rev-vdW-DF2 gives the band of the symmetric Si-H stretch of SiH2 bonded to I and O (one mode per cell) at the reacting site after the step O-H* + SiH2I2 → O-SiH2I* + HI on α-cristobalite SiO2(101) with 4.9 single silanols per nm² (1.6 nm² cell) (remark: the product may have lower forms) a mean length of the bonds involved in the stretch of 1.483 angstrom. rev-vdW-DF2 gives the band of the Si-H stretch of SiH bonded to three Si (3 modes per cell) at the reacting site before the step Si-H* + SiMe3(NMe2) → Si-SiMe3* + HNMe2 on H-passivated Si(110) surface with one H bonded to each top-layer Si (in-plane cell area of 1.3 nm²) a mean length of the bonds involved in the stretch of 1.508 angstrom.